DFT results

formula & space group & method & V/N [Å³ per atom] \\
\hline
cubic Zn4STe3 & P-43m & PBEsol & 25.6 \\